Simulation summary

According to PET-OMat-S (machine-learned potential), Mg3HgS2Se2 (Cm, #8) has a lowest zone-center optical phonon frequency (negative if imaginary) of 31.20 cm-1. At the DFT-PBEsol level, TiO2 (P3221) (on the lattice of SnO2) shows a lowest zone-center optical phonon frequency (negative if imaginary) of 96.13 cm-1, a mean high-frequency relative permittivity of 3.982, a n_avg (long-wavelength limit, mean over directions) of 1.996 and a refractive index difference n_e − n_o of 0.140. When unstrained TiO2 (anatase, I41/amd) is measured, the refractive index is 2.5. When unstrained TiO2 (rutile, P42/mnm) is measured, the electronic permittivity is 7.37 (weighted mean over directions) and the size of the birefringence is 0.287 (at 589 nm). According to DFT-PBE, ScCu2InO4 (P-3m1, #164) has a lowest zone-center optical phonon frequency (negative if imaginary) of 43.68 cm-1. According to SevenNet-l3i5 (machine-learned potential), IrPt2NiAl4 (Pmm2) has a lowest zone-center optical phonon frequency (negative if imaginary) of -25.17 cm-1.